First-principles data

crystal  space group  system  theory  remark  result
4H-SiC  -  Mo dopant on a Si site (Mo_Si), 4H polytype, quasi-cubic (k) Si site, charge +1, 1 unpaired electron, no free-carrier scattering, 1e20 defects/cm³  r2SCAN + T-matrix and Boltzmann transport  this method missed its lab check on dopants that give free carriers; the defect's scattering is probably a little low; leaves out scattering by the defect's spin or reorientation; rough, as its electronic state depends on the k-points  in-plane (⊥ c) lattice thermal conductivity at 300 K 167 W/mK; lattice thermal conductivity along the c axis at 300 K 146 W/mK
zinc-blende BP  F-43m  interstitial As, charge +1, no free-carrier scattering, 1e20 defects/cm³  r2SCAN + T-matrix and Boltzmann transport  this method missed its lab check on dopants that give free carriers  lattice thermal conductivity κ_L at 300 K with the defect modeled as a massless force-constant perturbation 136 W/mK
c-BN  -  interstitial Fe (Fe_i), charge -1, 1 unpaired electron, no free-carrier scattering  r2SCAN + T-matrix and Boltzmann transport  this method missed its lab check on dopants that give free carriers; the defect's scattering is probably a little low; leaves out scattering by the defect's spin or reorientation; may not be converged in the phonon mesh  κ_lat(300 K) at a defect concentration of 1×10¹⁷ cm⁻³ 809 W/mK; phononic thermal conductivity at 300 K with 1 × 10¹⁸ defects per cubic centimeter 770 W/mK; κ_ph (T = 300 K, n_def = 1 × 10¹⁹ cm⁻³) 567 W/mK; lattice contribution to the thermal conductivity at 300 K with 1 × 10²⁰ defects per cm³ 224 W/mK
wurtzite BeO  P63mc  P dopant on a Be site (P_Be), charge +1, no free-carrier scattering, averaged over directions  HSE06 (partly with r2SCAN force constants) + T-matrix and Boltzmann transport  the same calculation in r2SCAN missed its lab check on dopants that give free carriers; the defect's scattering is probably a little low; from a small supercell, whose images affect the defect strongly  κ_lat(300 K) at a defect concentration of 1×10¹⁷ cm⁻³ 381 W/mK; phononic thermal conductivity at 300 K with 1 × 10¹⁸ defects per cubic centimeter 371 W/mK; κ_ph (T = 300 K, n_def = 1 × 10¹⁹ cm⁻³) 301 W/mK; lattice contribution to the thermal conductivity at 300 K with 1 × 10²⁰ defects per cm³ 120 W/mK; κ_ph (T = 300 K, n_def = 1 × 10²¹ cm⁻³) 25.8 W/mK
ZnInGaO4  R3m  Mn dopant on a Zn site (Mn_Zn), ordered model, charge +1, 4 unpaired electrons, no free-carrier scattering, 1e20 defects/cm³, averaged over directions  r2SCAN + T-matrix and Boltzmann transport  this method missed its lab check on dopants that give free carriers; leaves out scattering by the defect's spin or reorientation; the real, disordered material conducts heat much less well  lattice thermal conductivity at 300 K with defect scattering from the mass difference only 23.8 W/mK
cubic diamond (C)  -  interstitial Mg (Mg_i), charge -2, no free-carrier scattering, 1e20 defects/cm³  PBEsol (partly with r2SCAN force constants) + T-matrix and Boltzmann transport  the same calculation in r2SCAN missed its lab check on dopants that give free carriers; from a small supercell, whose images affect the defect strongly  lattice thermal conductivity κ_L at 300 K with the defect modeled as a massless force-constant perturbation 526 W/mK